Calculated properties

- AgI in F-43m, started as I-4m2: HSE06@PBE computed energy gap 2.41 eV; vs experiment: band gap 2.8 eV (zincblende)
- BaVO<sub>2</sub>S in Pmm2: DFT-PBEsol computed energy gap 0.00 eV
- Gd<sub>3</sub>Ni<sub>8</sub>Al in P6<sub>3</sub>/mmc: PBE+U formation energy per atom -0.39 eV atom⁻¹
- CeB<sub>6</sub> in Pm-3m: DFT (r2SCAN) density of states within about 0.2 eV of the Fermi energy 0.687 states/eV per atom, degree of spin polarisation around E<sub>F</sub> 77.21 %, largest atomic spin magnetic moment 0.877 μB; vs experiment: ordered moment 0.7 μB (CaB6 type, for Ce, 1.3 K)
- Cd<sub>2</sub>MnZnTe<sub>4</sub> in Cm: MACE-MPA-0 (machine-learned potential) softest optical mode frequency at q = 0 (negative if unstable) 31.77 cm⁻¹
- YGaAlN3 in Imm2, +2.4% biaxial strain in the (001) plane: HSE06@PBE computed energy gap 2.44 eV
- HfSiTe in P4/nmm, +3% uniaxial strain along [110], other dimensions held: DFT (LDA) density of states within about 0.2 eV of the Fermi energy 0.176 states/eV per atom
- Zn<sub>6</sub>SeTe<sub>5</sub> in P3m1, +2% uniaxial strain along [1-100]: DFT-PBEsol cell length a 4.291 Å, c lattice constant 20.81 Å, ρ<sub>calc</sub> 5.629 g/cm³, average distance from each atom to its closest neighbor 2.584 Å, d<sub>min</sub>(Te–first shell) 2.616 Å, longest Te–neighbour distance in the first coordination sphere 2.638 Å
- In<sub>5</sub>P<sub>3</sub>As<sub>2</sub> in Cm: GFN1-xTB (tight binding) volume per atom 27.1 Å³ per atom
- Bi2InGaO6 in P-6m2, at 6 GPa: mBJ hole effective mass (harmonic mean over directions) 1.516 m0
- CrMnTe<sub>2</sub> in Imm2: DFT-PBE net spin moment 1.96 Bohr magnetons per atom
- MnFeNi<sub>2</sub> in Pmmm, -1% biaxial strain in the (001) plane: DFT-PBEsol volume per atom 10.8 Å³ per atom